[r2SCAN] AuAgCaSr in Amm2, orthorhombic, 197Au Mössbauer effect: quadrupole splitting ΔE_Q of Au = -1.45 mm/s, electric field gradient V_zz at Au = -13.6 ×10²¹ V/m², EFG asymmetry parameter η at the Au site = 0.19
[r2SCAN] glassy Zr54Cu46 (remark: a learned potential made the glass; the density missed its lab check): Young's modulus = 63.320 GPa, mean coordination by solid-angle shells = 12.170, mean bond length by solid-angle shells = 2.974 Å
[r2SCAN with HSE06 band edges] δ-WO3, chlorine-for-oxygen substitution (Cl_O), Wyckoff position 2i (0.22, 0.03, 1.01), at the chemical potential limit that most favours the defect (remark: further charges may be stable): energy of defect formation with the Fermi level at the gap centre = -0.31 eV
[r2SCAN with spin–orbit coupling] Ga3Ru2Co in P4/mmm, tetragonal: orbital moment of Co for a-axis magnetisation = 0.045 μB, orbital moment of Ru for a-axis magnetisation = 0.009 μB
[r2SCAN+rVV10 with HSE06 band edges] 1L-PbI2/1L-BiTeCl: conduction-band offset (PbI2 minus BiTeCl) = 1.530 eV
[HSE06 with spin–orbit coupling] HfSiTe in P4/nmm, tetragonal: intrinsic thermopower at 600 K with a scattering rate proportional to the density of states = 6 μV/K
[r2SCAN] Pt4WV in P4/mmm, tetragonal: V quadrupolar coupling constant C_Q (absolute value) = 1.26 MHz, maximum vanadium nuclear quadrupole resonance (NQR) frequency = 0.271 MHz
[r2SCAN] Au2Rb5Te in I4/mcm, tetragonal: electric field gradient V_zz at Au = -14.5 ×10²¹ V/m², EFG asymmetry parameter η at the Au site = 0.55, Au quadrupolar coupling constant C_Q (absolute value) = 192 MHz, maximum gold nuclear quadrupole resonance (NQR) frequency = 101 MHz
[r2SCAN] Fe2Gd2I in P63/mmc, hexagonal: universal anisotropic index = 0.42
[r2SCAN with HSE06 band edges] fergusonite NbYO4 in C2/c, monoclinic, fluorine-for-oxygen substitution (F_O), 8f (0.16, 0.29, 0.66), growth conditions giving the lowest defect formation energy (remark: further charges may be stable): energy of defect formation with the Fermi level at the gap centre = -0.60 eV
[r2SCAN+rVV10] Sr6AuN in C2/m, 197Au Mössbauer spectrum: quadrupole splitting ΔE_Q of Au = 1.18 mm/s, electric field gradient V_zz at Au = 9.69 ×10²¹ V/m², EFG asymmetry parameter η at the Au site = 0.98
[r2SCAN+rVV10] ML MoTe2 contacted by Pd (110): vacuum level shift on adding the 2D layer = -0.392 eV
[r2SCAN] Pb3Zn3TeO14P2 in P321, trigonal: square root of the per-axis mean-square displacement (MSD) of Pb at 298 K = 0.110 angstrom, square root of the per-axis mean-square displacement (MSD) of Zn at 298 K = 0.090 angstrom, square root of the per-axis mean-square displacement (MSD) of P at 298 K = 0.083 angstrom, square root of the per-axis mean-square displacement (MSD) of Te at 298 K = 0.074 angstrom, square root of the per-axis mean-square displacement (MSD) of O at 298 K = 0.117 angstrom
[r2SCAN with HSE06 band edges] Ba3SiO5 in I4/mcm, tetragonal, aluminum-for-silicon substitution (Al_Si), growth conditions most conducive to defect formation (remark: further charges may be stable): defect formation energy at the valence band maximum (q = 0) = 0.34 eV, defect formation energy at the valence band maximum (q = -1) = 1.10 eV
[HSE06 with spin–orbit coupling] MoW2S6 in P3m1, trigonal, CB electrons: (S²σ/τ)_max at room temperature subject to abs(S) ≥ 100 μV/K = 5.7 ×10¹⁰ W/(m K² s), (S²σ/τ)_max at T = 600 K subject to abs(S) ≥ 100 μV/K = 30 ×10¹⁰ W/(m K² s)
[r2SCAN+rVV10] PtSe4 in P21/c, monoclinic: lowest bulk plasmon energy = 4.88 eV, above-plasmon transparency window width = 0.00 eV